crystal; symmetry; case; method; remark; result; lab value
InGeI2Br; Cm; -; B1WC; -; calculated smallest direct gap 2.227 eV; -
CdSn3O4; Amm2; (001) in-plane biaxial strain of -1%; r²SCAN+D3(BJ); -; volume 17 Å³ per atom; -
VTaSi; P4/nmm; -; r2SCAN; -; resistivity times mean free path, ρλ (along c) 21.55 10⁻¹⁶ Ω m²; -
ZnLiVO4; Cmcm; at 5 gigapascals; PBEsol+U; -; volume 10 Å³ per atom; -
CsRbK2CuAs2; R3m; -; PBEsol; -; "density of states within about 0.2 eV of the Fermi level 0.664 states/eV per atom; spin polarisation near the Fermi level -29.32 %; largest spin moment on one atom 0.145 μB"; -
Ce2O2S; P-3m1; -; MACE-MPA-0 (machine-learned potential); -; lowest optical phonon at the zone centre (negative if imaginary) 100.4 cm⁻¹; -
SrSnWO6; P312; -; vdW-DF2; doubtful; hole mass (harmonic mean over directions) 5.122 m_e; -
normal spinel MgAl2O4; -; uniaxial [110] strain of -0.8%; r2SCAN; -; "density 3.599 g/cm³; mean distance to the nearest neighbour 1.915 Å; shortest distance from Al to its first shell of neighbours 1.910 Å; longest distance from Al to its first shell of neighbours 1.920 Å; mean transverse strain 0.209 %"; unstrained MgAl2O4 (spinel, Fd-3m): density 3.55 g/cm³ (given as specific gravity)
ScAuSe2; R3m; -; r2SCAN; doubtful; "mean electronic relative permittivity 11.28; long-wavelength refractive index (mean over directions) 3.358"; -
BaSr3O8; Imm2; -; r2SCAN; -; volume 18 Å³ per atom; -
TaW3Mo4; Pmmm; (100) in-plane biaxial strain of -1.5%; HSE06; doubtful; energy relative to the unstrained cell 13.49 meV/atom; -
Cd3In2GaP3Se3; Cm; +0.8% biaxial strain in the (010) plane; r2SCAN; -; volume 26 Å³ per atom; -